[r²SCAN] amorphous InGaZnO4, O atom (bonded to 1 Ga and 2 Zn; 3.92 Å from the defect) at an O vacancy holding one H (charge -1; as H on metal; the missing O was bonded to 2 In and 1 Zn; nearest metals In at 1.9 Å, Zn at 2.2 Å, In at 2.2 Å, Ga at 3.3 Å and Ga at 3.6 Å) (remark: not checked against measurements; a learned potential made the glass; it may ionize in a larger cell; metals trap two of the electrons, and in HSE06 such forms are almost never as stable as charge +1; includes a lasting rearrangement of the glass; without the cell's charged background, about 0.2 eV higher per unit of positive charge; with the core hole its sign may differ): initial-state O 1s binding energy relative to the average for oxygen in the defect-free film = -0.15 eV, initial-state O 1s core-level binding energy shift relative to the same atom in the defect-free structure = -0.38 eV